compound & space group & method & lowest zone-centre optic mode frequency (negative when imaginary) [cm-1] \\
\hline
Bi2CN2O2 & P63/mmc & MACE-MPA-0 (machine-learned potential) & 21.32 \\